With DFT-r2SCAN, we obtain for Zr5CoSb3 [P63/mcm] a resistivity times mean free path along worst axis of 38.3 ×10⁻¹⁶ Ω m².
Calculations on cubic intermetallic GdRuGa3 [Pm-3m, No. 221] with DFT-r2SCAN yield a log moment slope with log volume of 0.07 and a hydrostatic bulk modulus of 118 GPa.